DFT results

1. Rb2ZnH4 (Pnma), H vacancy, site 4c at 0.46 0.25 0.59, in equilibrium with the phases into which the crystal would decompose: r2SCAN with HSE06 band edges ΔH<sub>f</sub> (E<sub>F</sub> = E<sub>VBM</sub> + E<sub>g</sub>/2) 0.40 eV
2. orthorhombic Sr<sub>3</sub>P<sub>4</sub> (Fdd2), Ge replacing P, site multiplicity 16, Wyckoff letter b, coordinates 0.08, 0.5, 1.0: r2SCAN+rVV10 with HSE06 band edges number of unpaired electrons per defect of charge +1 0.00, number of unpaired electrons per defect of charge 0 1, number of unpaired electrons per defect of charge -1 0.00
3. orthorhombic Mn<sub>3</sub>N (Amm2), neutral vacancy on the N sublattice, in the nitrogen-rich limit: r²SCAN formation enthalpy 1.35 eV
4. InGaZnO4 (P2/m), Li on Zn's site next to a vacancy of Ga, an ordered alloy: HSE (remark: the host may rearrange around Li_Zn–v_Ga(-1); Li_Zn–v_Ga(-3) can rearrange into a lower defect; Li_Zn–v_Ga can rearrange into a lower defect) transition level ε(-/3-) measured from the VBM 2.07 eV, transition level ε(-/3-) measured down from the CBM 0.91 eV